{"formula": "Mo in place of one Si atom 0.6 Å below the Si-terminated hexagonal MoSi2(10-11) surface", "xc": "BEEF-vdW on rescaled rev-vdW-DF2 geometries", "remark": "the same calculation in rev-vdW-DF2 missed its lab check on pure metals", "substitution energy E_sub (Mo on the Si site, elemental solid reference states) [eV]": 1.54, "segregation energy relative to the equivalent site 4.5 Å below the surface (negative if this site is favored) [eV]": -0.75}
{"formula": "substitutional Al on the Ta site in amorphous TaC", "case": "mean value over the sites sampled", "xc": "RPBE on r2SCAN geometries", "remark": "not checked against measurements; a learned potential made the glass", "substitutional defect formation energy (bulk Al and bulk Ta reservoirs) [eV]": 1.71}
{"formula": "one nickel atom incorporated on the silicon sublattice of CoSi at 0.6 Å below the Co/Si-terminated (100) face", "xc": "BEEF-vdW on rescaled rev-vdW-DF2 geometries", "remark": "the same calculation in rev-vdW-DF2 missed its lab check on pure metals; the clean slab may be magnetic", "substitutional formation energy referenced to ferromagnetic solid Ni and to solid Si [eV]": 1.45}
{"formula": "F in place of one Ru atom 2.3 Å below the stepped Ru(10-15) surface", "xc": "r2SCAN+rVV10 on rescaled rev-vdW-DF2 geometries", "remark": "the same calculation in rev-vdW-DF2 missed its lab check on pure metals; metastable, as the impurity lies over 1 eV lower away from the site", "reaction energy for substituting F for Ru, consuming HF(g) and yielding ½ H2(g) and Ru(s) [eV]": 3.82, "segregation energy relative to the equivalent site 3.9 Å below the surface (negative if this site is favored) [eV]": -0.58}
{"formula": "Hf in place of one Cu atom 1.8 Å below the Cu(100) surface", "xc": "r2SCAN+rVV10 on rescaled rev-vdW-DF2 geometries", "remark": "the same calculation in rev-vdW-DF2 missed its lab check on pure metals", "substitution energy E_sub (Hf on the Cu site, elemental solid reference states) [eV]": 0.16, "segregation energy relative to the equivalent site 5.4 Å below the surface (negative if this site is favored) [eV]": -0.13}
{"formula": "Si in place of one Ru atom 4.2 Å below the Al/Ru-terminated RuAl(110) surface", "xc": "r2SCAN+rVV10 on rescaled rev-vdW-DF2 geometries", "remark": "the same calculation in rev-vdW-DF2 missed its lab check on pure metals; the slab may have a lower magnetic state", "substitution energy E_sub (Si on the Ru site, elemental solid reference states) [eV]": 0.71}
{"formula": "one titanium atom incorporated on the silicon sublattice of NiSi at 3.3 Å below the Ni/Si-terminated (010) face", "case": "indexed with b < a < c", "xc": "RPBE on rescaled rev-vdW-DF2 geometries", "remark": "the same calculation in rev-vdW-DF2 missed its lab check on pure metals", "substitution energy E_sub (Ti on the Si site, elemental solid reference states) [eV]": 0.44, "segregation energy relative to the equivalent site 5.0 Å below the surface (negative if this site is favored) [eV]": -0.29}
{"formula": "W substituting for one Rh atom 4.5 Å beneath the stepped Rh(211) surface", "xc": "r2SCAN+rVV10 on rescaled rev-vdW-DF2 geometries", "remark": "the same calculation in rev-vdW-DF2 missed its lab check on pure metals; the slab may have a lower magnetic state", "substitution energy E_sub (W on the Rh site, elemental solid reference states) [eV]": -0.87}
{"formula": "N in place of one Ta atom 0.9 Å below the N-terminated ε-TaN(10-11) surface", "case": "N does not stay on-site when relaxed", "xc": "RPBE on rescaled rev-vdW-DF2 geometries", "remark": "the same calculation in rev-vdW-DF2 missed its lab check on pure metals; metastable, as a structure with a displaced host atom lies over 1 eV lower", "substitution energy E_sub with NH3 gas minus 3/2 H2 as the N reservoir and solid Ta as the Ta reservoir [eV]": 3.94, "segregation energy relative to the equivalent site 3.3 Å below the surface (negative if this site is favored) [eV]": -1.89}
{"formula": "Mg in place of one Ir atom in the top plane of the Ir(111) surface", "xc": "RPBE on rescaled rev-vdW-DF2 geometries", "remark": "the same calculation in rev-vdW-DF2 missed its lab check on pure metals", "substitution energy E_sub (Mg on the Ir site, elemental solid reference states) [eV]": -1.30, "segregation energy relative to the equivalent site 4.4 Å below the surface (negative if this site is favored) [eV]": -0.82}
{"formula": "I in place of one Al atom 4.9 Å below the Al/Sc-terminated Al3Sc(111) surface", "xc": "rev-vdW-DF2", "remark": "this method missed its lab check on pure metals", "reaction energy for substituting I for Al, consuming HI(g) and yielding ½ H2(g) and Al(s) [eV]": 1.87}
{"formula": "substitutional In on one Al site 5.4 Å below the Al-terminated Al3Ti(110) surface", "xc": "r2SCAN+rVV10 on rescaled rev-vdW-DF2 geometries", "remark": "the same calculation in rev-vdW-DF2 missed its lab check on pure metals", "substitution energy E_sub with InH3 gas minus 3/2 H2 as the In reservoir and solid Al as the Al reservoir [eV]": -1.33}
{"formula": "C substituting for one Co atom 4.0 Å beneath the (0001) surface of ferromagnetic Co", "case": "C does not stay on-site when relaxed", "xc": "BEEF-vdW on rescaled rev-vdW-DF2 geometries", "remark": "the same calculation in rev-vdW-DF2 missed its lab check on pure metals", "C-for-Co replacement energy (reservoirs: gaseous CH4 minus 2 H2, ferromagnetic bulk Co) [eV]": 3.72}
{"formula": "substitutional Cu on the Ru site in amorphous Ru46W28N26", "case": "mean value over the sites sampled", "xc": "RPBE on r2SCAN geometries", "remark": "not checked against measurements; a learned potential made the glass; only 2 sites gave a value", "substitutional defect formation energy (bulk Cu and bulk Ru reservoirs) [eV]": 0.45}
{"formula": "Si-terminated C54-TiSi2(111) with one Ti atom 1.0 Å below the surface replaced by Hf", "case": "cell edges a₀ < b₀ < c₀", "xc": "BEEF-vdW on rescaled rev-vdW-DF2 geometries", "remark": "the same calculation in rev-vdW-DF2 missed its lab check on pure metals; the clean surface is partly reconstructed", "substitution energy E_sub (Hf on the Ti site, elemental solid reference states) [eV]": 0.29, "segregation energy relative to the equivalent site 4.7 Å below the surface (negative if this site is favored) [eV]": -0.10}
{"formula": "Ag in place of one Al atom 4.4 Å below the Al/Ir-terminated IrAl(110) surface", "xc": "RPBE on rescaled rev-vdW-DF2 geometries", "remark": "the same calculation in rev-vdW-DF2 missed its lab check on pure metals", "substitution energy E_sub (Ag on the Al site, elemental solid reference states) [eV]": 3.39}